Task: estimate the r2SCAN meta-GGA result for Hf4C2AsS (space group P-6m2).
Answer: volume 15.3 Å³/atom

Task: estimate the PET-OMAD-S (machine-learned potential) result for trigonal Ga6N3PAs2 (space group P3m1).
Answer: formation energy -0.17 eV/atom

Q: What does DFT (PBEsol) give for rhombohedral Mn2Na2NiO6 (space group R3) (constrained to the NiAg2Mn2O6 lattice)?
A: The net magnetic moment is 0.18 μB/atom.

Task: estimate the r2SCAN+D3(BJ) result for monoclinic ZrTeFI (space group Pm).
Answer: volume 25.2 Å³/atom

Task: estimate the TPSS result for MnRh2Ga (space group I4/mmm) (on the lattice of VRh2Ga).
Answer: density of states within about 0.2 eV of the Fermi level 0.864 states/eV per atom, mean Fermi velocity 3.029 10⁵ m/s, spin polarisation near the Fermi level 57.13 % and largest spin moment on one atom 3.185 μB

Q: What does HSE06 hybrid DFT give for tetragonal Sc2Sr2O5 (space group P4/mmm)?
A: The calculated band gap is 3.49 eV.

Q: What does r2SCAN+rVV10 give for orthorhombic HRhS2 (space group Pmn21) (remark: doubtful: it includes the strain energy of another functional's geometry)?
A: The formation energy is -0.49 eV/atom.

Task: estimate the AM05 result for BaHfSb2O8 (space group P-3m1) (remark: doubtful: it includes the strain energy of another functional's geometry).
Answer: formation energy -1.99 eV/atom